According to r2SCAN+D3(BJ)-ATM, KNaLiAlH6 (F-43m) (remark: doubtful: the cell and its end members may not have kept one structure) has a ΔH_mix relative to K2LiAlH6 (Fm-3m) and Na2LiAlH6 (Fm-3m) of 8.646 meV per atom.